DFT results

When Sc₂GeS₅ (space group Pmm2, No. 25) is calculated with r2SCAN+rVV10, the crystal density is 3.14 g/cm³, the energy above the convex hull of competing phases is 28 meV atom⁻¹ and the energy of cohesion is 4.99 eV/atom. We ran r2SCAN+rVV10 on H6B8O15 (space group Aem2) and found that its crystal density is 2.78 g/cm³, its energy above the convex hull of competing phases is 29 meV atom⁻¹ and its energy of cohesion is 5.80 eV/atom. When NiAs-type TiSe is calculated with r2SCAN, the crystal density is 5.83 g/cm³, the energy above the convex hull of competing phases is 34 meV atom⁻¹, the energy of cohesion is 4.85 eV/atom and the electronic DOS g(EF) is 0.57 per eV per atom. When ZnAl2SiO6 (space group Cmce) is calculated with r2SCAN, the crystal density is 4.28 g/cm³, the energy above the convex hull of competing phases is 32 meV atom⁻¹ and the energy of cohesion is 5.94 eV/atom. We ran r2SCAN+rVV10 on Nb₃As₄ (space group C2/m, No. 12) and found that its crystal density is 7.77 g/cm³, its energy above the convex hull of competing phases is 32 meV atom⁻¹, its energy of cohesion is 5.36 eV/atom and its electronic DOS g(EF) is 0.22 per eV per atom. When RbSrI₃ (space group Cmcm, No. 63) is calculated with r2SCAN, the crystal density is 3.99 g/cm³, the energy above the convex hull of competing phases is -7 meV atom⁻¹ and the energy of cohesion is 3.15 eV/atom. We ran r2SCAN on Ta₂RuAu (space group P4/mmm, No. 123) and found that its crystal density is 16.35 g/cm³, its energy above the convex hull of competing phases is 59 meV atom⁻¹, its energy of cohesion is 6.64 eV/atom and its electronic DOS g(EF) is 0.71 per eV per atom. We ran r2SCAN on Cu4GeO4 (space group Immm) and found that its crystal density is 6.30 g/cm³, its energy above the convex hull of competing phases is 105 meV atom⁻¹ and its energy of cohesion is 4.27 eV/atom. We ran r2SCAN on Ba₂CuZrN₃ (space group Cmme, No. 67) and found that its crystal density is 5.30 g/cm³, its energy above the convex hull of competing phases is 132 meV atom⁻¹ and its energy of cohesion is 4.96 eV/atom. We ran r2SCAN on KAl2SbO6 (space group C2/m) and found that its crystal density is 3.60 g/cm³, its energy above the convex hull of competing phases is 55 meV atom⁻¹ and its energy of cohesion is 5.25 eV/atom. We ran r2SCAN+U on Ti2Ge2O5 (space group Pmm2) and found that its crystal density is 4.54 g/cm³, its energy above the convex hull of competing phases is 40 meV atom⁻¹ and its electronic DOS g(EF) is 0.02 per eV per atom. When InVO₃ (space group P6₃mc, No. 186) is calculated with r2SCAN+U, the crystal density is 5.98 g/cm³ and the energy above the convex hull of competing phases is 91 meV atom⁻¹. When SrHf₂CoP₄ (space group Cmcm, No. 63) is calculated with r2SCAN, the crystal density is 6.62 g/cm³, the energy above the convex hull of competing phases is 103 meV atom⁻¹, the energy of cohesion is 5.19 eV/atom and the electronic DOS g(EF) is 0.29 per eV per atom. We ran r2SCAN on TiFe₄Si₃ (space group P4/mmm, No. 123) and found that its crystal density is 6.90 g/cm³, its energy above the convex hull of competing phases is -5 meV atom⁻¹ and its energy of cohesion is 5.08 eV/atom. When NbVO₄F₂ (space group P2₁/c, No. 14) is calculated with r2SCAN+rVV10, the crystal density is 4.03 g/cm³, the energy above the convex hull of competing phases is 6 meV atom⁻¹ and the energy of cohesion is 6.01 eV/atom. We ran r2SCAN+rVV10 on ZnAlPO (space group P4/nmm, No. 129) and found that its crystal density is 3.83 g/cm³, its energy above the convex hull of competing phases is 239 meV atom⁻¹ and its energy of cohesion is 4.35 eV/atom.